First-principles data

Within rev-vdW-DF2, CH2 adsorbed on Al/Ni-terminated NiAl(110) precovered with 5.3 CH3 per nm² (0.94 nm² cell) (remark: this method missed its lab check on clean surfaces) is found to have a formation energy (against CH4(g) and H2(g)) of 1.29 eV and a change in adsorption energy from the clean surface (positive if weaker) of -0.18 eV.
The ligand transfer F* + AlCl(CH3)2 → Cl* + AlF(CH3)2, which hands Cl to a top Zr atom (originally bonded to 6 F; already with 1 Cl in place of as many F) on β-ZrF4 (100) surface (A = 1.54 nm² per surface cell) was studied in RPBE//r²SCAN+rVV10 (remark: not checked against measurements), where its adsorption energy before reaction (negative if bound) equals -0.34 eV, its reaction energy (from the separated reactants to the separated products) equals 0.77 eV, its reaction energy (from the separated reactants to the adsorbed products, before desorption) equals -0.12 eV, its desorption energy of the gaseous product equals 0.89 eV and its reaction energy (from the separated reactants to the separated products, in the surface's lowest form found) equals 0.72 eV.
A surface O atom (bonded to 4 La; 2.3 Å below the surface's top heavy atom) of fluorinated hexagonal La2O3(0001), with 15.0 F per nm² was studied in PBEsol ΔSCF on r²SCAN+rVV10 geometries (remark: its lab check passed, but had no case like this; one of several forms of this termination; the surface is metastable, as it has a lower form; the substrate's O line converged slowly; a little less sure, as it converged slowly), where its core-level O 1s binding-energy shift (relative to the substrate's own line) equals 0.21 eV.
Within r2SCAN, an extra Mo atom in amorphous W36Si14N50 (relaxed from the largest voids, mean over sites) (remark: not checked against measurements; a learned potential made the glass; the glass settled further at some sites) is found to have a solution energy (against bulk Mo) of 0.32 eV.
Within PBE0-D3(BJ)/SMD//B3LYP-D4, Al–O bond cleavage by Cl⁻ in the aluminum silicate cluster model Al(OH)2(H2O)-OSi(OH)3 in aqueous solution (1 M etchant, 3 more waters treated explicitly, bond from the metal to the incoming group forms first) (remark: this method missed its lab check; the metal has fewer neighbors than in many solids, so may react far more easily than its film; the metal may hold too few waters; ωB97M-V's barriers on metals are below measured ones; forms with a further bridge, which can be much lower, were left out) is found to have a Gibbs energy barrier at 25 °C (largest rise from the reactants or any minimum reached first) of 61.4 kJ/mol and a log10 of the Eyring rate per bond in s⁻¹ (25 °C, 1 mol/L of etchant) of 2.0.
a parallel bilayer of GaS on H-MoTe2 in AbA BccB stacking (stacking order: bottom → top, anions: uppercase, in-plane lattices: strained to match) was studied in optB86b-vdW (remark: not checked against measurements; sensitive to the choice of valence shells), where its interlayer spacing between the facing atomic planes equals 3.283 Å.
wurtzite Al0.67Sc0.33N with La on 16.7% of the cation sites ((0001) film at +3% biaxial strain, one quasi-random Al24Sc16La8N48 cell, uniform polarization reversal through the layered hexagonal structure) was studied in r²SCAN+rVV10, where its volume per cation site (at the transition state) equals 25.04 Å³, its c/a ratio (at the transition state) equals 1.327 and its calculated band gap (at the transition state) equals 1.42 eV.
Within LAK on r²SCAN geometries, an O atom (bonded to 1 In, 1 Ga and 2 Zn; 3.15 Å from the defect) at interstitial H (charge +1; as a hydroxyl; nearest metals Ga at 2.3 Å, Zn at 2.5 Å, Zn at 2.9 Å, In at 3.0 Å and In at 3.1 Å) in non-crystalline In–Ga–Zn oxide with [In]:[Ga]:[Zn] = 2:2:1 (remark: such values missed their lab check; a learned potential made the glass) is found to have a quadrupole coupling C_Q of ¹⁷O of 1.36 MHz.
the monoclinic P21/c phase of ZrO2 with 6.25 cat.% Al, a compensating O-vacancy site fraction of 1.56% and an uncompensated one of 1.56% (zero external stress, random alloy modelled by one Zr30Al2O62 SQS) was studied in r²SCAN+rVV10 (remark: not checked against measurements), where its energy relative to the polar Pca21 phase equals -9.5 meV per formula unit.
Within rev-vdW-DF2, Si2 adsorbed on the Ru(10-15) surface (remark: this method missed its lab check; an adsorbate's atoms are at most weakly bonded to each other) is found to have a formation energy (against SiH4(g) and H2(g)) of -4.37 eV.
Within HSE06 on r²SCAN geometries, an O atom (neighbours Ga at 1.93 Å (which has 3 O), Zn at 1.99 Å (4 O), Zn at 2.00 Å (4 O), Zn at 2.08 Å (3 O); 2.46 Å from the defect) at an O vacancy holding one H (charge 0; as H on metal; the missing O was bonded to 1 Ga and 3 Zn; nearest metals Zn at 1.7 Å, Zn at 1.9 Å, Zn at 2.3 Å, Ga at 2.7 Å and Zn at 3.3 Å) in amorphous Ga-Zn mixed oxide with a molar Ga-to-Zn ratio of 1:2 (remark: a learned potential made the glass; this form is never the stable one in HSE06) is found to have a net s spin on the atom (in its PAW sphere) of 0.008 electrons and a net p spin on the atom (in its PAW sphere) of 0.056 electrons.
gaseous FeBr2(CO)⁺ (cation of: dibromo(carbonyl)iron) was studied in ωB97M-V//ωB97X-D3(BJ), where its ground-state spin multiplicity equals 6.
Within r²SCAN on PBEsol geometries, randomly located carbon interstitial defects (C_i) in cobalt metal in P63/mmc (defect-to-lattice-site ratio 12.0:100, initial spin moments aligned parallel) (remark: this functional tends to overestimate metals' moments) is found to have a mean size of an atom's magnetic moment of 1.46 μB and a largest size of an atom's magnetic moment of 2.00 μB.
an unsupported 5-cation-layer Hf0.5Zr0.5O2 (101) slab cleaved from the tetragonal P42/nmc phase (4 NH-for-O substitution(s) per 45 Å² surface cell on each side, layer-by-layer Hf/Zr ordering, indices of the 3.6 × 3.6 × 5.2 Å bulk cell) was studied in r²SCAN+rVV10 (remark: not checked against measurements; sensitive to the arrangement of H; the k-mesh can miss a band edge), where its electron affinity (from the bulk band edge, face with the higher vacuum level) equals 1.20 eV and its electron affinity (from the bulk band edge, face with the lower vacuum level) equals 1.14 eV.
Within ωB97M-V//ωB97X-D3(BJ), gas-phase Si(CF3)Cl fragmenting into Si(CF3) and atomic chlorine (remark: not checked against measurements) is found to have a bond dissociation energy at 0 K of 4.58 eV.
The reaction [C4H10O3P]* + Mo(cht)(CO)3 → [C4H10O3P]Mo(cht)(CO)2* + CO (Mo(cht)(CO)3 = tricarbonyl(cycloheptatriene)molybdenum) at a full inhibitor layer of butylphosphonic acid (bound by BuPO3H2 + OH* → PC4H10O3* + H2O; 5.4 per nm²) on a-Al2O3 slab with 7.2 surface OH per nm² (slab cell with a surface area of 1.11 nm²) was studied in rev-vdW-DF2//r²SCAN+rVV10 (remark: not checked against measurements; a higher saddle may lie on the way; from a constrained structure, not a true saddle; one patch of a glass that a learned potential made; the reference layer relaxed to a lower form; the slab has a lower form), where its transition-state energy (relative to the separated reactants) equals 2.31 eV and its activation barrier (from the adsorbed state) equals 2.97 eV.